| Formula | Space group | System | Theory | Volume per atom [Å³/atom] |
|---|---|---|---|---|
| rhombohedral Zn₃Hg₄Se₂Te₅ | R3m | +2.4% biaxial strain in the (11-20) plane | LDA | 30.2 |